{"formula": "CuFeBi", "sg": "P4/nmm, No. 129", "case": "+1.6% uniaxial strain along [001], other dimensions held", "xc": "HISS", "calculated VBM–CBM gap [eV]": 0.00}
{"formula": "C14H4Se12", "sg": "P2_1, No. 4", "case": "on the lattice of C14H4S12", "xc": "DD-r2SCANH", "calculated VBM–CBM gap [eV]": 1.97}
{"formula": "Ca5Bi2O2", "sg": "P4/mmm, No. 123", "xc": "GW (G0W0 from HSE06)", "calculated VBM–CBM gap [eV]": 1.97}
{"formula": "NaCuSe", "sg": "Cmme, No. 67", "case": "+2% biaxial strain in the (001) plane, other dimensions held", "xc": "DFT-LDA", "calculated VBM–CBM gap [eV]": 1.49}
{"formula": "FeTlO3", "sg": "R-3, No. 148", "xc": "HSE06 hybrid DFT", "calculated VBM–CBM gap [eV]": 0.00}
{"formula": "C4H5IN2O", "sg": "P-1", "case": "-3% biaxial strain in the (010) plane", "xc": "r2SCAN+D3(BJ)", "calculated VBM–CBM gap [eV]": 3.65}
{"formula": "Cs2SeCl2Br4", "sg": "I4/mmm", "xc": "r2SCAN0", "calculated VBM–CBM gap [eV]": 3.53}
{"formula": "TaVSi2As2", "sg": "P4mm", "case": "+3.6% biaxial strain in the (110) plane, other dimensions held", "xc": "HSE06 hybrid DFT", "calculated VBM–CBM gap [eV]": 0.00}
{"formula": "RhAl2Cu2", "sg": "P4/m, No. 83", "case": "-0.5% biaxial strain in the (001) plane", "xc": "LDA (VWN)", "calculated VBM–CBM gap [eV]": 0.00}
{"formula": "MoZrTi2O8", "sg": "P422, No. 89", "case": "at 4.5 GPa", "xc": "HSE06 hybrid DFT", "calculated VBM–CBM gap [eV]": 1.77}
{"formula": "PtCd3", "sg": "I4/mmm, No. 139", "xc": "OFR2", "calculated VBM–CBM gap [eV]": 0.00}
{"formula": "Hg3SbI3", "sg": "Pm, No. 6", "xc": "HSE12", "calculated VBM–CBM gap [eV]": 1.21}